Simulation summary

crystal & space group & case & theory & remark & result \\
\hline
MgO & Fm-3m & vanadium (V, which isn't a vacancy) on Mg's site, charge +1, spin 1, about D4h symmetry, nucleus: V with 6 O at 2.02 to 2.08 Å, part of the defect and with the most spin & PBEsol on HSE06 geometries & transition-metal guests' couplings missed their lab check; the orbital term is left out, and may be large & isotropic ⁵¹V hyperfine coupling a -116 MHz; axial ⁵¹V hyperfine coupling b (A∥ = a + 2b) 49.2 MHz \\
bare ZrN(100) & - & etch step CF4(g) → CF3 (on 2 Zr) + F (on 1 Zr) (CF4 breaking its C-F bond), 1.36 nm² cell & RPBE//r²SCAN+rVV10 & not checked against measurements; its electronic state is in doubt & adsorption energy before reaction (negative if bound) 0.22 eV; reaction energy (from the separated reactants to the product) -2.87 eV \\
bare (111)-oriented iridium surface & - & ordered monolayer of the thiol C10H5F17S (R-SH → RS* + ½ H2, R = 1H,1H,2H,2H-perfluorodecyl), 2.24 molecules per nm², 1 per cell & optB88-vdW on rev-vdW-DF2 geometries & this kind of calculation missed its lab check; such changes were mostly too negative; noisy by about 0.05 eV & change in work function on coating -0.46 eV \\
TiN(100) clean surface & - & reaction InMe2* → InMe* + Me* (further dissociation; following InMe3 → InMe2* + Me*; the grafted In is bonded to one N of the surface), 1.16 nm² cell & r²SCAN+rVV10 & its electronic state is in doubt; the reference surface relaxed to a lower form & zero-point correction to the activation barrier -0.03 eV; zero-point correction to the reaction energy -0.02 eV \\
a-GaZnO (Ga:Zn = 2:1) & - & Zn atom (bonded to 4 O; 3.50 Å from the defect) at interstitial H (charge -1; as a hydroxyl; nearest metals Ga at 2.5 Å, Zn at 2.6 Å, Ga at 2.7 Å, Zn at 2.7 Å and Zn at 2.9 Å) & r2SCAN & such values missed their lab check; a learned potential made the glass; metals trap two of the electrons; includes a lasting rearrangement of the glass & quadrupole coupling C_Q of ⁶⁷Zn 10.7 MHz; field-gradient asymmetry η 0.37 \\
wurtzite AlN & P63mc & O on N's site next to Zn on Al's site, charge +1, spin 1/2, about Cs symmetry, nucleus: N with 3 Al at 1.91 Å and 1 Zn at 2.13 Å, with the most spin & PBEsol on HSE06 geometries & - & isotropic ¹⁴N hyperfine coupling a 7.27 MHz; axial ¹⁴N hyperfine coupling b (A∥ = a + 2b) 14.5 MHz; quadrupole coupling eQVzz/h of ¹⁴N 3.19 MHz; net spin on the atom (in its Voronoi cell) 0.305 electrons \\
H₃PO₄-induced splitting of MoO₂(OH)-OMoO₂OH (MoO₃ model cluster) at its Mo–O bond under aqueous conditions & - & 1 further explicit water, etchant at 1 mol/L, an alternative to the lowest path found, a path on which the metal first binds the new group & ωB97M-V/C-PCM//B3LYP-D4 & this method missed its lab check; the metal has fewer neighbors than in many solids, so may react far more easily than its film; the metal may hold too few waters; ωB97M-V's barriers on metals are below measured ones; forms with a further bridge, which can be much lower, were left out & Gibbs energy barrier at 25 °C (largest rise from the reactants or any minimum reached first) 69.6 kJ/mol \\
P diffusing along a symmetric Σ5 (210)[001] tilt boundary in BCC molybdenum & - & - & r2SCAN & this method missed its lab check; may depend on the cell's width & segregation energy from its most stable site in bulk Mo (negative if bound) -2.46 eV \\
bare (111)-oriented aluminum surface & - & C atom (in C2H5; bonded to 3 H and C) of reacted GaEt3 (split into C4H10Ga (on Al) and C2H5 (on Al)), coverage 0.91 per nm² & r²SCAN ΔSCF on r²SCAN+rVV10 geometries & not checked against measurements; other products may be lower & core-level C 1s binding-energy shift (relative to C bonded to 3 H and C in gaseous GaEt3, after adding the adsorbate-free surface's work function) -1.84 eV; initial-state part of the C 1s shift (relative to C bonded to 3 H and C in gaseous GaEt3, after adding the adsorbate-free surface's work function) 0.19 eV; final-state (screening) part of the C 1s shift (relative to C bonded to 3 H and C in gaseous GaEt3, after adding the adsorbate-free surface's work function) -2.03 eV \\
the reaction Al(acac)* → Al* + acac* on Al-terminated NiAl(100) & - & acac: acetylacetonate & r²SCAN+rVV10//rev-vdW-DF2 & this method puts whole depositions too far uphill & reaction energy (each species adsorbed separately) -0.66 eV \\
amorphous Ga-Zn oxide (Ga:Zn = 5:1) & - & O atom (bonded to 2 Ga and 1 Zn; 2.88 Å from the defect) (the higher in coupling of 2 such) at an O vacancy with one H 4.0 Å away (charge +1; as H on metal; the missing O was bonded to 3 Ga; the metals nearest to the vacant site are Ga at 1.7 Å, Ga at 2.1 Å, Ga at 2.4 Å, Ga at 3.0 Å and Ga at 3.4 Å) & HSE06 on r²SCAN geometries & such values missed their lab check; a learned potential made the glass; includes a lasting rearrangement of the glass & quadrupole coupling C_Q of ¹⁷O 6.27 MHz \\
H-passivated Ge(111) & - & reaction Ga(CH3)3(g) + H* → Ga(CH3)2* + CH4(g) (exchange with a surface group; the two bonds swap partners) at a surface Ge atom, 1.25 nm² cell & RPBE//r²SCAN+rVV10 & not checked against measurements & activation barrier (from the adsorbed state) 1.12 eV; transition-state energy (relative to the separated reactants) 1.31 eV; reverse barrier (from the adsorbed products) 1.91 eV; overall barrier (largest rise from any state to a later one, desorption included) 1.31 eV \\
O_i near the a-Al₂O₃/a-In₃GaZn₂O₈ interface & - & 7.3 Å into the amorphous In3GaZn2O8 from interface 2, bonded to 1 In + 1 O + 1 Zn at charge +2, bonded to 2 In + 2 Zn at charge -2 & HSE06 & one site in one model; this method missed its lab check & isotropic O-17 hyperfine coupling of the atom with the most spin (charge state +1) -55.2 MHz \\
short-circuited Pt(111)/Hf₀.₅Zr₀.₅O₂(111)/Pt(111) capacitor with the film in the ferroelectric Pca2_1 phase & - & 6 cation planes thick, ordered alloy, fcc Pt strained to fit the film, abrupt single-domain model, polarization counted from cubic fluorite, with W in place of all the outermost cations and 1 O added for each outermost cation at its top interface & LDA on r²SCAN+rVV10 geometries & not checked against measurements; an electrode reconstructed; sensitive to spin; such voltages were far off in lab checks, mostly with the wrong sign & built-in voltage (top electron barrier minus bottom, at zero displacement field) -0.27 V \\
monoclinic P21/c Hf₀.₅Zr₀.₅O₂ co-doped with Y (3.12%) and P (3.12%) on the cation sublattice & - & stress-free, one quasi-random Hf15Zr15YPO64 cell & HSE06 & - & mean static permittivity (at fixed strain) 18.5; lowest principal static permittivity (at fixed strain) 15.8; middle principal static permittivity (at fixed strain) 19.1; highest principal static permittivity (at fixed strain) 20.5 \\
cubic yttrium sesquioxide & - & Si substitutional on Y paired with an Y vacancy, in its lowest form at each charge & DD-r²SCAN & not checked against measurements & relaxation volume (charge -2, Fermi level at the valence band top) -3.5 Å³; relaxation volume (charge -2, Fermi level at the conduction band bottom) -12.8 Å³; slope of the formation energy with tensile biaxial strain in the (001) plane (charge -2, Fermi level at the valence band top, minimum over orientations) -79 meV/%; slope of the formation energy with tensile biaxial strain in the (001) plane (charge -2, Fermi level at the valence band top, maximum over orientations) 106 meV/%; slope of the formation energy with tensile strain under uniaxial stress along [110] (charge -2, Fermi level at the valence band top, minimum over orientations) -38 meV/%; slope of the formation energy with tensile strain under uniaxial stress along [110] (charge -2, Fermi level at the valence band top, maximum over orientations) 58 meV/% \\
4H-carborundum & - & Cl substitutional on C paired with a P substitutional on C, 4H polytype, charge 0, on the C site with 4 Si at 1.88 to 1.90 Å and the C site with 4 Si at 1.89 Å, atom: P with 4 Si at 2.10 to 2.15 Å, part of the defect & HSE06 ΔSCF on r²SCAN geometries & such values missed their lab check, which had only other elements & core-level P 2p binding-energy shift (relative to P on Si's site at charge +1) -3.63 eV \\
polar orthorhombic hafnium(IV) oxide & Pca2₁, orthorhombic & Sr substitutional on Hf paired with H in an interstitial position, charge -3, C1 symmetry, local vibrational mode: the 2nd highest of 3 & PBEsol at r²SCAN's lattice & - & harmonic wavenumber 1259 cm-1 \\
aqueous conversion of [Cd(H2PO4)2(H2O)4] (octahedral, singlet, ligand bound by 2 phosphoryl O, protonated at phosphoryl O ×4) to [Cd(H2PO4)2(H2O)3] (trigonal bipyramidal, singlet, ligand bound by 2 phosphoryl O, protonated at phosphoryl O ×4) & - & balanced by liquid water; ligand, in any protonation state: phosphate & r²SCAN-D4/SMD//B3LYP-D4 with no outer waters & not checked against measurements & standard Gibbs energy change at 25 °C 13.4 kJ/mol \\
InGaAs2 & - & recoiling As atom, CuAu-ordered zinc blende structure, bonded to 2 Ga and 2 In, 144-atom cell at 0 K, kicked along [-1 0.89 0.53], 12° from pointing at a bonded neighbour, on a line that passes 0.5 Å from the Ga atom 2.4 Å ahead, one trajectory after a recoil of 10.9 eV & PBEsol on r²SCAN geometries & not checked against measurements & potential energy over the perfect crystal's (at the trajectory's highest frame) 7.36 eV \\
regular Hf atom (as a self-trapping site) near the interface of HfO2/SiO2 on Si(001) (model 2) & - & 5.0 Å into the amorphous HfO2 from interface 2, the first interface of SiO2 with HfO2, at a site bonded to 6 O, Fermi level at the VBM of Si & HSE06 & one site in one model; not checked against measurements & formation energy from the neutral site as built (charge 0) 0.00 eV \\
amorphous SiO₂ film on amorphous InGaZnO₄ & - & interstitial H (charge +1; 4.1 Å into the amorphous SiO2 from the interface; nearest its centre are H at 0.0 Å, O at 1.0 Å and O at 1.5 Å) in a stack & PBEsol on HSE06 geometries & atoms' shifts narrowly missed their lab check; one small model of the interface & initial-state Si 2p binding-energy shift caused by the defect (one atom 2.5 Å from the defect's centre, the lower in value of 2 sorts there) 0.94 eV; initial-state Si 2p binding-energy shift caused by the defect (one atom 2.5 Å from the defect's centre, the higher in value of 2 sorts there) 1.15 eV; initial-state O 1s binding-energy shift caused by the defect (one atom 2.8 Å from the defect's centre) 0.82 eV; initial-state O 1s binding-energy shift caused by the defect (one atom 3.2 Å from the defect's centre) 0.78 eV; initial-state O 1s binding-energy shift caused by the defect (one atom 3.3 Å from the defect's centre, the lower in value of 2 sorts there) 0.67 eV; initial-state O 1s binding-energy shift caused by the defect (one atom 3.3 Å from the defect's centre, the higher in value of 2 sorts there) 0.80 eV \\
bulk Fe & Im-3m & etch reaction Fe(s) + 2 HCl(g) + CO(g) → FeCl2(CO)(g) + H2(g) & RPBE//r²SCAN+rVV10 & not checked against measurements & overall reaction energy per atom removed -0.27 eV \\
SiO₂/Si(110) & - & interstitial O (charge 0; 0.7 Å into the Si from the interface; nearest its centre are O at 0.0 Å, Si at 1.6 Å and Si at 1.6 Å) in a stack & PBEsol on HSE06 geometries & atoms' shifts narrowly missed their lab check; one small model of the interface & initial-state Si 2p binding-energy shift caused by the defect (one atom 3.3 Å from the defect's centre) 0.00 eV; initial-state O 1s binding-energy shift caused by the defect (one atom 3.4 Å from the defect's centre) -0.06 eV; initial-state Si 2p binding-energy shift caused by the defect (one atom 3.4 Å from the defect's centre) -0.09 eV; initial-state O 1s binding-energy shift caused by the defect (one atom 3.5 Å from the defect's centre) 0.04 eV; initial-state Si 2p binding-energy shift caused by the defect (one atom 3.6 Å from the defect's centre) 0.03 eV; initial-state O 1s binding-energy shift caused by the defect (one atom 3.8 Å from the defect's centre, the lower in value of 2 sorts there) -0.02 eV \\
added sulfur atom in amorphous Ta₂N & - & mean over cells, most stable site half filled in equilibrium with ideal triplet S2 gas & RPBE on rescaled r²SCAN geometries & not checked against measurements; a most stable site has a host atom moved to another place, and a lower one may have been missed; a learned potential made the glass & log10 of the gas pressure in bar (25 °C) -66.5; log10 of the gas pressure in bar (100 °C) -51.1; log10 of the gas pressure in bar (400 °C) -24.0 \\
the reaction SiH3N(CH3)2* → SiH2N(CH3)2* + H* on Si-terminated IrSi(011) (axes b < a < c) precovered with 2.5 CH2CHCH2 per nm² & - & 1.57 nm² cell & optB88-vdW//rev-vdW-DF2 & the same calculation in rev-vdW-DF2 missed its lab check on clean surfaces' barriers; the layer rearranges into a higher form than its reference, and a lower one may exist; the clean surface's value is doubtful & energy of the transition state less that on the clean surface, both relative to the gas 1.06 eV \\
non-crystalline Ta₃N₅ & - & reaction Ta-N + H2 → Ta-H + H-N of one molecule with one Ta-N bond, at one 2.01 Å bond picked as typical, with the attacked Ta bonded to 6 N, and the leaving N to 4 Ta at angles of 87°, 94° and 152° to the bond & r²SCAN on r²SCAN+rVV10 geometries & barely checked against measurements; a learned potential made the glass; probably about 0.2 eV too low, to judge by coupled cluster on molecules; the search is unsure in glasses with a metal; the attacked bond doesn't fully break & transition-state energy (relative to the free gas and the empty glass) 2.06 eV; activation barrier (from the molecule's lowest state beside the bond) 1.61 eV \\
corundum (aluminum(III) oxide) & - & Hf substitutional on Al paired with a Zn substitutional on Al, in its lowest form at each charge & r2SCAN & the supercell may bias an open shell's anisotropy; not checked against measurements & lowest principal value of the elastic dipole (positive if it expands the crystal) (charge -1, Fermi level at the valence band top) 18.8 eV; middle principal value of the elastic dipole (positive if it expands the crystal) (charge -1, Fermi level at the valence band top) 29.3 eV; highest principal value of the elastic dipole (positive if it expands the crystal) (charge -1, Fermi level at the valence band top) 34.9 eV \\
Cl/Si₀.₅Ge₀.₅(100)-(2×1) at a coverage of one Cl on each dimer atom & - & etch step (*Si)2SiCl2 + Cl2(g) → (*Si)SiCl3 + *SiCl (Cl2 breaking the Si-Si back bond; once the site has reacted with 1 Cl2), at the Si that starts bonded to Cl at 2.04, Cl at 2.06, Si at 2.33 and Si at 2.33 Å, whose 2.33 Å bond breaks, 1.22 nm² cell & r²SCAN+rVV10 & includes the strain of a crowded layer; one random arrangement of the alloy & change in the cell's outward dipole (at the transition state, from the surface before the step) -0.04 e Å; change in the cell's outward dipole (with the products adsorbed, from the surface before the step) -0.02 e Å \\
amorphous Ga₂O₃ (a-Ga₂O₃) & - & O atom (neighbours Ga at 1.79 Å (which has 4 O), Ga at 1.87 Å (5 O), Ga at 1.99 Å (6 O)), defect-free, quenched sample 6, 1 eV broadening, energy scale calibrated to ZnO's measured peak & LAK with a full core hole on r²SCAN geometries & such values missed their lab check; a learned potential made the glass & onset of the O K-edge absorption (where the cross-section reaches 0.25 Mb) 532.77 eV; centroid of the O K-edge absorption (over 528 to 548 eV) 539.05 eV; peak energy of the O K-edge absorption (1st of 2 peaks) 534.5 eV; peak energy of the O K-edge absorption (2nd of 2 peaks) 539.9 eV \\
an extra C atom in amorphous Mo2C & - & mean over cells, without zero-point energy & PBEsol on rescaled r²SCAN geometries & not checked against measurements; a most stable site has a host atom moved to another place, and a lower one may have been missed; exchange with the host's own atoms wasn't searched, and may be easier; for H in metallic glasses such barriers are mostly above the measured ones; a learned potential made the glass & activation energy of diffusion 2.67 eV \\
hexagonal lanthanum sesquioxide & - & C substitutional on O, net spin 1 μB at charge +1 and 2 μB at charge 0, in a metastable form at charge 0 & HISS & one charge is never the lowest (negative U); the host also self-traps holes; such values missed their lab check & emission width at 0 K (hole capture at charge 0) 0.45 eV \\